crystal & system & method & remark & lower limit of log10 r_uptake(Ru(0001)) − log10 r_uptake(SiOCH) at 150 °C & lower limit of log10 r_uptake(Ru(0001)) − log10 r_uptake(SiOCH) at 250 °C & lower limit of log10 r_uptake(Ru(0001)) − log10 r_uptake(SiOCH) at 350 °C & orders of magnitude by which uptake on Ru(0001) is faster than on SiOCH at 150 °C, upper limit & orders of magnitude by which uptake on Ru(0001) is faster than on SiOCH at 250 °C, upper limit & orders of magnitude by which uptake on Ru(0001) is faster than on SiOCH at 350 °C, upper limit \\
\hline
bare Ru(0001) versus methylated amorphous SiO2 (a model of SiOCH), with 2.8 Si-CH3 and 1.4 OH per nm² & initial uptake of (1-ethyl-1,4-cyclohexadiene)(ethylbenzene)ruthenium after the inhibitor aniline (100 Pa; a layer with a one-molecule gap in each cell wherever it stays), precursor pressure of 10 Pa & transition-state theory on rev-vdW-DF2//r2SCAN+rVV10 (no better than guessing on published processes) & this method missed its lab check on sticking probabilities; first steps on ideal surfaces, not a film's selectivity; one patch of a glass that a learned potential made; the limits are for a further step that takes 1 s or no time; the slab may have a lower form; this approach missed its lab check on selectivity; uptake on Ru(0001) may be too high; uptake on SiOCH is rough & 13.2 & 11.9 & 11.0 & 15.8 & 16.6 & 16.4 \\